| Formula | Symmetry | System | Functional | Remark | Specific surface energy [J/m2] |
|---|---|---|---|---|---|
| (010) CsAu$_2$P surface | Cmcm | 7.2 Å film | PET-MAD-S 1.6 (machine-learned potential) | - | 0.20 |
| (110) RhPdNiAl surface | F$\bar{4}$3m | 8.4 Å film | DFT (PBEsol) | - | 1.98 |
| (010) Ga$_5$NPAs$_3$ surface | Cm | 7.6 Å film | PET-OMat-S+D3(BJ) (machine-learned potential) | - | 0.78 |
| (110) Pb$_3$S$_2$I$_2$ surface | C2/m | 12.3 Å film | HISS+SOC | doubtful: it includes the strain energy of another functional's geometry | 0.15 |
| (100) Cr$_2$CoC surface | Pnma | 7.7 Å film | DFT-LDA | doubtful: it includes the strain energy of another functional's geometry | 3.98 |
| ferberite (iron tungstate) | P2/c | (001) surface plane, 7.4 Å film | r2SCAN meta-GGA | - | 1.10 |
| (100) SrPt$_2$InSb surface | P2$_1$/m | 9.4 Å film | rev-vdW-DF2 | doubtful: it includes the strain energy of another functional's geometry | 0.81 |
| (100) CoGa$_2$ surface | I4/mmm | 7.9 Å film | HSE06 hybrid DFT | doubtful: it includes the strain energy of another functional's geometry | 1.43 |
| Ba2As | I4/mmm | (100) surface, 4.9 Å film | r2SCAN meta-GGA | - | 0.24 |
| (11$\bar{2}$0) SnHgS$_2$ surface | P$\bar{3}$m1 | 5.4 Å film | PET-OMAD-S (machine-learned potential) | - | 0.47 |
| (010) Co$_6$Ni$_3$Cu surface | Amm2 | 12.3 Å film | SevenNet-0 (machine-learned potential) | - | 2.03 |
| (10$\bar{1}$0) Sc$_3$Pt$_2$ surface | P$\bar{3}$m1 | 15.7 Å film | SevenNet-l3i5 (machine-learned potential) | - | 1.18 |
| (110) TaPdZn$_2$ surface | P4/mmm | 6.1 Å film | r2SCAN meta-GGA | - | 1.92 |
| Ni3Sn2 | R-3m | (10-11) surface, 8.8 Å film | DFT-LDA | doubtful: it includes the strain energy of another functional's geometry | 1.40 |
| Pb2TaRuO6 | R-3 | (11-20) surface, 11.3 Å film | SevenNet-l3i5 (machine-learned potential) | - | 0.84 |
| (010) PtPdTe$_2$Se$_2$ surface | P2$_1$/c | 6.5 Å film | DFT-LDA | doubtful: it includes the strain energy of another functional's geometry | 0.73 |
| (010) SrSn$_2$Te$_3$ surface | C2/m | 20.5 Å film | PET-OMAD-S (machine-learned potential) | - | 0.44 |
| (100) Cs$_2$PtH$_4$ surface | P4$_2$/mnm | 15.2 Å film | vdW-DF3-opt1 | doubtful: it includes the strain energy of another functional's geometry | 0.25 |
| (100) Ag$_5$Al$_6$ surface | C2/m | 9.3 Å film | HISS | doubtful: it includes the strain energy of another functional's geometry | 0.86 |
| (100) Cs$_2$N$_3$Br surface | P4/mbm | 12.5 Å film | LAK | doubtful: it includes the strain energy of another functional's geometry | 0.22 |
| (010) Y$_7$Pt$_2$Se$_2$ surface | Imm2 | 7.5 Å film | MACE-MPA-0 (machine-learned potential) | - | 1.21 |
| (001) Ta$_3$GeSi$_5$ surface | C2 | 6.6 Å film | SevenNet-l3i5 (machine-learned potential) | - | 1.73 |
| CoNi2 | I41/amd | (001) surface, 10.3 Å film | r2SCAN meta-GGA | - | 2.51 |
| tetragonal YNbO4 | I41/a | (101) surface, 4.7 Å film | DFT (PBEsol) | - | 1.10 |
| (10$\bar{1}$0) LaVN$_2$ surface | P3$_1$21 | 11.2 Å film | DFT (PBEsol) | - | 1.61 |
| Pd3In | P63/mmc | (0001) surface, 6.8 Å film | HSE06 hybrid DFT | doubtful: it includes the strain energy of another functional's geometry | 1.22 |
| CoNiGeSi | Pmm2 | (110) surface, 6.7 Å film | DFT (PBEsol) | - | 1.31 |
| (10$\bar{1}$1) Na$_4$BaAs$_2$ surface | R$\bar{3}$m | 12.8 Å film | HSEsol | doubtful: it includes the strain energy of another functional's geometry | 0.42 |
| (001) MgY$_2$Se$_3$ surface | I4/mmm | 8.6 Å film | DFT-LDA | doubtful: it includes the strain energy of another functional's geometry | 0.99 |
| (11$\bar{2}$0) BaMgCu$_2$ surface | P6$_3$/mmc | 9.0 Å film | DFT (PBEsol) | - | 0.74 |
| (110) SrAg$_3$Ga$_2$ surface | C2/m | 4.1 Å film | HSE06 hybrid DFT | doubtful: it includes the strain energy of another functional's geometry | 0.79 |
| (11$\bar{2}$0) NiAgCu$_3$ surface | R3m | 7.8 Å film | DFT (PBEsol) | - | 1.64 |